Calculations on In2PAs (Pm) (+0.5% biaxial strain in the (100) plane) with r2SCAN yield a length of lattice vector a of 7.327 Å, a b-axis lattice constant of 4.269 Å, a cell parameter along the c axis of 10.45 Å, a density ρ of 5.115 g/cm³, an average distance from each atom to its closest neighbor of 2.584 Å and a shortest P nearest-neighbour distance of 2.557 Å.

Calculations on Ti2Fe2In (P4/mbm) with PET-OMat-S (machine-learned potential) yield a frequency of the lowest Γ-point optical mode (negative values denote imaginary frequencies) of 96.14 cm⁻¹.

Calculations on Mn$_{5}$In$_{2}$Al (I4/mmm) with PBEsol (remark: without LO-TO splitting) yield an ω$_{max}$(Γ) of 368 cm⁻¹.

Calculations on Ge$_{2}$Bi$_{2}$S$_{5}$ (P-3m1) (P-3m1 atomic arrangement with 14% mixed pairs) with LDA yield a density of states within about 0.4 eV of the Fermi energy of 0.184 states/eV per atom.